| Formula | System | Functional | Remark | Decadic logarithm of the rate per available site in 1/s, from the gas phase over the barrier, at 1 Torr and 400 °C | Decadic logarithm of the rate per available site in 1/s, from the gas phase over the barrier, at 1 Torr and 600 °C | Decadic logarithm of the rate per available site in 1/s, from the gas phase over the barrier, at 1 Torr and 800 °C | Decadic logarithm of the rate per available site in 1/s, from the gas phase over the barrier, at 1 Torr and 1000 °C |
|---|---|---|---|---|---|---|---|
| rebonded SB steps on clean Si(001)-(2×1) | reaction SiHCl3(g) → SiCl3* + H* (dissociative adsorption) at the two atoms of the upper terrace's last dimer (bare Si and bare Si), 4.73 nm² slab cell | transition-state theory on RPBE//r²SCAN+rVV10 | r2SCAN+rVV10 missed its lab check on barriers; the steps were kept buckled, though a level form with spins is lower in some methods | -3.3 | -2.2 | -1.5 | -0.9 |